Calculated properties

When RbGaIn2Cl6 (R3) is calculated with HSE06, the enthalpy of formation is -1.2 eV/atom.
When Ga2Al4N3As3 (Pmm2, No. 25) is calculated with revTPSS (remark: doubtful: it includes the strain energy of another functional's geometry), the enthalpy of formation is -0.5 eV/atom.
We ran r2SCAN on intermetallic PtIn4 (Pm-3m, No. 221) and found that its enthalpy of formation is -0.2 eV/atom.
We ran PBEsol on HfTe (hafnium telluride) (I41md, No. 109) and found that its enthalpy of formation is -0.7 eV/atom.